Calculated properties

According to HSE06 on r2SCAN geometries, an O atom (bonded to 4 Zn; 3.20 Å from the defect) at an O vacancy (charge +2; the missing O was bonded to 2 In and 2 Zn; nearest metals Zn at 2.0 Å, In at 2.4 Å, Zn at 2.6 Å, In at 2.9 Å and Zn at 3.3 Å) in amorphous In-Zn-O with In:Zn = 1:5 (remark: such values missed their lab check; a learned potential made the glass) has an oxygen-17 quadrupolar coupling C_Q of -1.44 MHz.

According to rev-vdW-DF2, SiH3Cl on the Si-terminated (110) surface of Mo3Si precovered with 5.9 I/nm² (1.35 nm² cell) has a silicon–hydrogen bond length in the adsorbate of 1.49 Å and a silicon–chlorine bond length in the adsorbate of 2.07 Å.

According to DD-RSH-CAM, a substitutional Pd impurity at the La site (Pd_La) in rhombohedral LaAlO3 has a ZPL position for electron capture by a center of charge -1 of 3.32 eV, a Franck–Condon shift for electron capture at charge -1 of 1.54 eV, a ⟨ħω⟩ (e⁻ capture, initial q = -1) of 61 meV, a classical barrier for nonradiative electron capture in the -1 charge state of 0.51 eV, a photoluminescence peak energy for radiative recombination of a conduction-band electron with the defect in charge state -1 of 1.78 eV and a PL FWHM (300 K, electron capture, initial charge -1) of 0.79 eV.

At the HSE06 level, polar o-HfO2 with 18.8% of the cations replaced by Pr and 4.69% of the O sites left vacant as compensation (stress-free, one quasi-random Hf26Pr6O61 cell, single domain, axis 1 the long one and 3 along the polarization as counted from fluorite) (remark: not checked against measurements; the polar phase is strongly distorted) shows a stiffness coefficient C44 of 77 GPa, a stiffness coefficient C55 of 67 GPa and a stiffness coefficient C66 of 87 GPa.